Task: estimate the r²SCAN+rVV10 result for one H2O molecule in La2O3 with an amorphous structure (static, min.-energy site, 1 cell, d(center–nearest atom) = 2.45 Å in pristine glass, min. contact d(H···O) = 1.51 Å) (remark: a learned potential made the glass; bonds of the glass change; for the intact gas, which may also react with the glass; the energy may include a settling of the glass).
Answer: Bader charge of the molecule -0.09 e, longest bond length in the molecule 1.033 Å, largest displacement of an atom of the glass 1.32 Å and strain energy of the glass 0.68 eV

Q: What does optB88-vdW//rev-vdW-DF2 give for *SiFI3 → *SiFI2 + *I on the Co/Si-terminated CoSi(100) facet (remark: the same calculation in rev-vdW-DF2 missed its lab check; the barrier may be too low, as DFT didn't follow the whole path)?
A: The activation barrier from the adsorbed reactant is 0.11 eV and the energy of the transition state relative to the gas-phase reactant is -2.74 eV.

Task: estimate the ωB97M-V//r²SCAN+rVV10 result for the reaction O-Hf(MeCp)2(OMe)* → O-HfH(MeCp)2* + H2C=O (β-hydride elimination; following O-H* + Hf(MeCp)2Me(OMe) → O-Hf(MeCp)2(OMe)* + CH4; the grafted Hf is bonded to one O of the surface) on silanol-terminated SiO2(101) in the α-cristobalite structure, αOH = 4.9 OH/nm² (single silanols only) (1.63 nm² supercell) (remark: not checked against measurements).
Answer: reaction energy (to the separated products) 2.54 eV, reaction energy (to the adsorbed products, before desorption) 2.30 eV and desorption energy of the gaseous product 0.24 eV

Task: estimate the r²SCAN result for the (401)[010] STGB in rutile SnO2 (remark: not checked against measurements).
Answer: work of cleaving the perfect crystal on the boundary's planes 3.37 J/m²

Q: What does scalar-relativistic PBE0 give for an isolated Rh⁰–Cd⁰ atom pair (lowest-energy state found, with respect to the isolated atoms) (remark: not checked against measurements)?
A: The interaction energy (0.35 Å apart) is 8476.3 eV, the interaction energy (0.4 Å apart) is 5815.7 eV, the interaction energy (0.45 Å apart) is 4168.8 eV, the interaction energy (0.5 Å apart) is 3088.9 eV, the interaction energy (0.6 Å apart) is 1763.7 eV and the interaction energy (0.7 Å apart) is 1009.7 eV.

Q: What does ωB97M-V//ωB97X-D3(BJ) give for the gas-phase dissociation Mo(allyl)(CO)⁻ → Mo(CO) + allyl⁻ (remark: not checked against measurements; a ground state's spin is unsure)?
A: The dissociation energy at 0 K is 3.26 eV.

Q: What does optB88-vdW//rev-vdW-DF2 give for the CO2/Mo(110) adsorption system (remark: the same calculation in rev-vdW-DF2 missed its lab check on binding energies)?
A: The harmonic free energy of adsorption at 10 Pa (200 °C) is -0.36 eV, the harmonic free energy of adsorption at 10 Pa (300 °C) is -0.11 eV and the harmonic free energy of adsorption at 10 Pa (400 °C) is 0.14 eV.

Q: What does scalar-relativistic LDA give for an isolated pair of neutral Sb and La atoms (lowest electronic state found, head-on collision, by centre-of-mass energy) (remark: not checked against measurements)?
A: The distance of closest approach (at 1 eV) is 2.095 Å, the distance of closest approach (at 3 eV) is 2.022 Å, the distance of closest approach (at 10 eV) is 1.854 Å, the distance of closest approach (at 30 eV) is 1.612 Å, the distance of closest approach (at 100 eV) is 1.294 Å and the distance of closest approach (at 300 eV) is 1.010 Å.